Calculated properties

Within CCSD(T)//PBE0-D3(BJ), the gas-phase reaction Al(dmap)Cl2 → Al(CH3)Cl2 + CH3N(CH3)CH2CHO (dmap: 1-dimethylamino-2-propoxide) (remark: the same calculation in ωB97M-V missed its lab check on main-group barriers; the saddle lies below the separated products) is found to have an activation enthalpy at 298 K (one step) of 295.3 kJ/mol.

the gas-phase reaction MoOF4 + Si(OH)2(OSiH3)2 → MoO(OSi(OH)(OSiH3)2)F3 + HF (second reactant: a molecular model of a geminal silanol; surface modeled: silica) was studied in r²SCAN-D4//ωB97X-D3(BJ) (ωB97X-V for some structures) (remark: not checked against measurements), where its activation enthalpy at 298 K (from separated reactants, singlet path) equals -1.1 kJ/mol.

the gas-phase conversion of WF6 to W(NH2NH)F5 via protonolysis by N2H4 with release of HF was studied in PW6B95-D3(BJ)//ωB97X-D3(BJ) (remark: the same calculation in ωB97M-V missed its lab check on activation energies), where its activation enthalpy at 298 K (from separated reactants, singlet path) equals 67.5 kJ/mol.

Within r²SCAN-D4//PBE0-D3(BJ), the gas-phase reaction SiH3N(C(CH3)(NCH(CH3)2))(CH(CH3)2) → HiPr-amd + SiH2 (HiPr-amd: N,N'-diisopropylacetamidine) (remark: the same calculation in ωB97M-V missed its lab check on main-group barriers; the saddle lies below the separated products) is found to have an activation enthalpy at 298 K (one step) of 123.8 kJ/mol.

Within CCSD(T)//PBE0-D3(BJ), the gas-phase reaction In(tBu)3 → InH(tBu)2 + Me2C=CH2 (remark: not checked against measurements) is found to have an activation enthalpy at 298 K (one step) of 150.1 kJ/mol.

the gas-phase reaction Al(CH3)3 + cyclo[NHSiH2NHSiH2] → Al(cyclo[NSiH2NHSiH2])(CH3)2 + CH4 (second reactant: a molecular model of a silazane ring of two Si; surface modeled: silicon nitride) was studied in ωB97M-V//ωB97X-D3(BJ) (remark: not checked against measurements; a structure keeps a stray imaginary mode), where its activation enthalpy at 298 K (from separated reactants, singlet path) equals 6.8 kJ/mol.

Within r²SCAN-D4//PBE0-D3(BJ), the gas-phase reaction ZnH(NMe2) → ZnH2 + MeN=CH2 (remark: not checked against measurements) is found to have an activation enthalpy at 298 K (one step) of 157.5 kJ/mol.

the gas-phase reaction Ta(NEt2)5 + H2S → Ta(NEt2)4(SH) + HNEt2 was studied in r²SCAN-D4//PBE0-D3(BJ) (remark: not checked against measurements; the barrier from the reactants' complex may be much higher), where its activation enthalpy at 298 K (one step, from separated reactants) equals 23.8 kJ/mol.

Within PBE0-D3(BJ), the gas-phase reaction In(NEtMe)3 → InH(NEtMe)2 + MeN=CHMe (remark: not checked against measurements) is found to have an activation enthalpy at 298 K (one step) of 134.5 kJ/mol and an activation entropy at 298 K and 1 bar (one step) of -8 J/(mol K).

Within ωB97M(2)//PBE0-D3(BJ), the gas-phase reaction Si(NHiPr)(NMe2)3 → Si(NH2)(NMe2)3 + propene (remark: not checked against measurements) is found to have an activation enthalpy at 298 K (one step) of 293.7 kJ/mol.

the gas-phase reaction SiHMe3 + H2O → SiMe3(OH) + H2 was studied in ωB97M-V//PBE0-D3(BJ) (remark: not checked against measurements; the barrier from the reactants' complex may be much higher), where its activation enthalpy at 298 K (one step, from separated reactants) equals 152.8 kJ/mol, its Gibbs energy of activation at 298 K and 1 bar (one step, from separated reactants) equals 195 kJ/mol, its Gibbs energy of activation at 500 K and 1 bar (one step, from separated reactants) equals 224 kJ/mol and its Gibbs energy of activation at 700 K and 1 bar (one step, from separated reactants) equals 253 kJ/mol.

the gas-phase reaction AsH2(CF3) → AsH + CHF3 was studied in ωB97M(2)//PBE0-D3(BJ) (remark: not checked against measurements; the products need a change of spin), where its activation enthalpy at 298 K (one step) equals 252.4 kJ/mol.

the gas-phase reaction SiH2(NEt2)2 + H2O → SiH(NEt2)2(OH) + H2 was studied in r²SCAN-D4//PBE0-D3(BJ) (remark: not checked against measurements; the barrier from the reactants' complex may be much higher), where its activation enthalpy at 298 K (one step, from separated reactants) equals 101.7 kJ/mol.

the gas-phase silylation MoCl4 + SiHCl3 → Mo(SiCl3)Cl3 + HCl was studied in r²SCAN-D4//ωB97X-D3(BJ) (ωB97X-V for some structures) (remark: not checked against measurements), where its activation enthalpy at 298 K (from separated reactants, triplet path) equals 135.0 kJ/mol.

RhCl(CO)2 + CH3OH → RhH(CH3O)Cl(CO)2 (gas phase, oxidative addition) was studied in CCSD(T)//ωB97X-D3(BJ) (remark: the same calculation in ωB97M-V missed its lab check on activation energies; its basis overbinds saddles with such heavy atoms, so the barrier is probably too low), where its activation enthalpy at 298 K (from separated reactants, singlet path) equals 65.2 kJ/mol.

Within optB88-vdW//PBE0-D3(BJ), the gas-phase reaction Al(N(CH3)2)2(iPr-amd) → Al(CH3CH(CH3)NC(CH2)NCH(CH3)CH3)(N(CH3)2) + HN(CH3)2 (iPr-amd: N,N'-diisopropylacetamidinate) (remark: the same calculation in ωB97M-V missed its lab check on main-group barriers; the saddle lies below the separated products) is found to have an activation enthalpy at 298 K (one step) of 158.3 kJ/mol.

the gas-phase reaction Sc(OMe)3 + H2O → Sc(OH)(OMe)2 + MeOH was studied in PBE0-D3(BJ) (remark: not checked against measurements; the saddle lies below the separated products; the reactants first form a complex; the barrier from the reactants' complex may be much higher), where its activation enthalpy at 298 K (one step, from separated reactants) equals -71.8 kJ/mol and its activation entropy at 298 K and 1 bar (one step, from separated reactants) equals -163 J/(mol K).

the gas-phase reaction MoO2Cl2 + HF → MoO2FCl + HCl was studied in ωB97M-V//PBE0-D3(BJ) (remark: not checked against measurements; the barrier from the reactants' complex may be much higher), where its activation enthalpy at 298 K (one step, from separated reactants) equals 38.4 kJ/mol, its Gibbs energy of activation at 298 K and 1 bar (one step, from separated reactants) equals 81 kJ/mol, its Gibbs energy of activation at 500 K and 1 bar (one step, from separated reactants) equals 111 kJ/mol and its Gibbs energy of activation at 700 K and 1 bar (one step, from separated reactants) equals 141 kJ/mol.

Within PBE0-D3(BJ)//ωB97X-D3(BJ), the gas-phase silylation Ru(Me-amd)2(CO)2 + SiH4 → Ru(Me-amd)(SiH3)(CO)2 + HMe-amd (HMe-amd: N,N'-dimethylacetamidine, Me-amd: N,N'-dimethylacetamidinate) (remark: not checked against measurements) is found to have an activation enthalpy at 298 K (from separated reactants, singlet path) of 44.2 kJ/mol.

the gas-phase reaction AsH2(OEt) → AsH + EtOH was studied in ωB97M(2)//PBE0-D3(BJ) (remark: not checked against measurements; the products need a change of spin), where its activation enthalpy at 298 K (one step) equals 212.5 kJ/mol.

Within PW6B95-D3(BJ)//ωB97X-D3(BJ), the gas-phase conversion of ZrCl4 to Zr(OOH)Cl3 via protonolysis by H2O2 with release of HCl (remark: the same calculation in ωB97M-V missed its lab check on activation energies; the saddle lies below the separated products) is found to have an activation enthalpy at 298 K (from separated reactants, singlet path) of 1.4 kJ/mol.

the gas-phase conversion of Zn(CH3)2 to Zn(NH2NH)(CH3) via protonolysis by N2H4 with release of CH4 was studied in PBE0-D3(BJ)//ωB97X-D3(BJ) (remark: the same calculation in ωB97M-V missed its lab check on activation energies), where its activation enthalpy at 298 K (from separated reactants, singlet path) equals 93.2 kJ/mol.

the gas-phase reaction BMe2(NHMe) → BHMe2 + HN=CH2 was studied in PBE0-D3(BJ) (remark: not checked against measurements; the saddle lies below the separated products), where its activation enthalpy at 298 K (one step) equals 256.0 kJ/mol and its activation entropy at 298 K and 1 bar (one step) equals -12 J/(mol K).

the gas-phase reaction ScEt3 + H2O → ScEt2(OH) + C2H6 was studied in PBE0-D3(BJ) (remark: not checked against measurements; the reactants first form a complex; the barrier from the reactants' complex may be much higher), where its activation enthalpy at 298 K (one step, from separated reactants) equals -81.2 kJ/mol and its activation entropy at 298 K and 1 bar (one step, from separated reactants) equals -147 J/(mol K).